{"formula": "barium monosulfide (BaS)", "sg": "P63/mmc, No. 194", "case": "(11-20) facet, 6.6 Å thick", "xc": "HSE06@PBE", "theoretical direct gap E_g,dir [eV]": 2.583, "expt.": "bulk BaS (phase not stated): smallest direct gap = 3.94 eV (2 K, at X)"}
{"formula": "rutile (titanium(IV) oxide)", "xc": "PW91", "theoretical direct gap E_g,dir [eV]": 1.793, "expt.": "smallest direct gap = 3.2 eV (rutile)"}
{"formula": "LiOH", "sg": "P4/nmm", "case": "sheet, 2 layers", "xc": "HSE06+D4", "theoretical direct gap E_g,dir [eV]": 5.392}
{"formula": "theta-aluminum(III) oxide", "xc": "RPBE", "theoretical direct gap E_g,dir [eV]": 4.746, "expt.": "Al2O3 (α, R-3c): band gap = 8.8 eV (direct)"}